When Cs3NbO8 (I-42m) is calculated with MACE-MPA-0 (machine-learned potential), the bulk modulus is 31 GPa.
When CrMnTe2 (Pnnm) is calculated with LDA, the V/N is 18.9 A^3/atom.